Simulation summary

Crystal; Symmetry; System; Functional; Remark; Result
SrS2; C2/c; (010) surface, 6.7 Å film; optB88-vdW; -; EA 2.67 eV
ScRuIn; I4mm; -; PET-OMat-S (machine-learned potential); -; "elastic modulus C44 72.46 GPa; Poisson's ratio (Hill) 0.280; isotropic aggregate VP 4.919 km s⁻¹; aggregate shear-wave velocity VS 2.718 km s⁻¹; ΘD (elastic) 340.9 K"
Nb3In; Pm-3n, cubic; Mo substitutional on Nb, 1 out of 24; TM; -; electronic DOS in a window of about ±0.4 eV centered on the Fermi energy 1.244 states/eV per atom
K4AsP3H4; P1; -; r²SCAN; -; theoretical energy gap 2.09 eV
TiTaCu2Ge4; P4mm, tetragonal; neutral Ta vacancy, 32 atoms per supercell; PBEsol; -; electronic DOS in a window of about ±0.4 eV centered on the Fermi energy 0.381 states/eV per atom
Zr6C5O; C2/m; (010) surface, 4.9 Å film; r²SCAN; -; theoretical energy gap 0.00 eV
SrCa3Au2O4Cl2; Pm, monoclinic; -; SevenNet-l3i5 (machine-learned potential); -; mean atomic volume 20.2 Å³/atom
LiBC; P-6m2, hexagonal; -; HSEsol; -; bulk modulus K 163 GPa
LaYSc2Pt4; P4/mmm, tetragonal; -; PBEsol; doubtful; mixing energy relative to YScPt2 and LaScPt2 in the P4/mmm structure 16.83 meV per atom
half-Heusler HfRhAs; F-43m, cubic; neutral Rh self-interstitial, 24 atoms per supercell; LDA; -; "net spin magnetic moment per cell 1.069 Bohr magnetons; largest on-site spin moment 0.441 Bohr magnetons"
In6Se5S; P3m1, trigonal; Zn substitutional on In (site 2 of 6), 1 out of 18; rVV10; -; ΔE_sub 0.51 eV
Ba3Sr2Pd; Immm, orthorhombic; -; SevenNet-l3i5 (machine-learned potential); -; bulk modulus K 26 GPa
HfZr2TiSe8; P3m1, trigonal; Cl substitutional on Se (site 7 of 8), 1 out of 32; LDA; -; theoretical HOMO-LUMO energy gap ΔEHL 0.000 eV
HfTe; P-6m2, hexagonal; -; HSE06; -; mean atomic volume 23.2 Å³/atom
W2Mo2S5Te3; P3m1, trigonal; Sc substitutional on W (next to 6 S), 1 out of 6; LDA; -; theoretical HOMO-LUMO energy gap ΔEHL 0.000 eV
ZrPtGe; Pnma, orthorhombic; (010) surface plane, 5.9 Å thick film; r²SCAN; -; electronic DOS in a window of about ±0.2 eV centered on the Fermi energy 0.719 states/eV per atom
InSbSe3; Cmc21, orthorhombic; 2D sheet, 1-layer slab; TM; -; EA 4.60 eV
BaIn4Ge2; P42/mnm; (001) surface, 8.9 Å film; r²SCAN; -; electron work function 3.77 eV
FeRh4ZnIn2; P4/mmm, tetragonal; -; PBEsol+DMFT; -; "largest lasting magnetic moment of any d shell in the paramagnetic regime 3.042 Bohr magnetons; largest instantaneous d-shell magnetic moment 3.157 Bohr magnetons"
Co3SiGe2; P-3m1; -; PET-OMat-S (machine-learned potential); -; bulk modulus K 160 GPa
CaCdCu4O6; Pmm2, orthorhombic; -; OFR2; doubtful: it includes the strain energy of another functional's geometry; mixing energy relative to CaCu2O3 and CdCu2O3 in the Pmmn structure 1.547 meV per atom
Y6Ge2Se3S; P-1, triclinic; neutral Se vacancy (site 2 of 2), 36-atom cell, chemical potentials of the pure elements; r²SCAN; -; E_form 4.71 eV
Ba2Si; Pnma; (001) surface, 19.9 Å film; r²SCAN; -; ionization potential (IP) 1.97 eV
La8Ru3Pt2; P-1, triclinic; neutral Pt antisite on the La site (site 2 of 4), 26-atom cell, chemical potentials of the pure elements; r²SCAN; -; E_form 0.48 eV
Ag2AuIn; Fm-3m, cubic; -; v2-sregTM; doubtful; "reflectance at 589 nm 68.54 %; refractive index n (λ = 589 nm) 1.674; refractive index n (λ = 193 nm) 1.144"
Na4Ag2PSb; Amm2; Ge substituting for Sb, 1 in 4; r²SCAN; -; ΔE_sub 1.74 eV
PtPdV6Si4; Pm, monoclinic; -; SCAN; -; electronic DOS in a window of about ±0.4 eV centered on the Fermi energy 0.648 states/eV per atom
Hg2ZnO3; Cmc21; (100) surface, 10.5 Å film; EV93; -; ionization potential (IP) 4.54 eV
Rh4Ni2In2BC; I4/mmm, tetragonal; -; r²SCAN; -; "electronic DOS in a window of about ±0.4 eV centered on the Fermi energy 0.410 states/eV per atom; VRH shear modulus G 66.14 GPa; Hill Young's modulus EH 179.7 GPa; mixing energy relative to Rh2NiInB and Rh2NiInC in the P4/mmm structure -5.059 meV per atom; Poisson's ratio (Hill) 0.359; isotropic aggregate VP 5.489 km s⁻¹"
ScCu9In2; C2/m, monoclinic; neutral Cu vacancy (site 1 of 3), 36-atom cell, chemical potentials of the pure elements; LDA; doubtful: it includes the strain energy of another functional's geometry; E_form 0.86 eV
In3Al3P5Sb; Pm, monoclinic; -; LDA; -; "theoretical largest eigenvalue gap in the neighborhood of the Fermi level 0.207 eV; theoretical HOMO-LUMO energy gap ΔEHL 0.207 eV"
VCr3Fe10; Amm2, orthorhombic; -; MACE-MPA-0 (machine-learned potential); -; bulk modulus K 167 GPa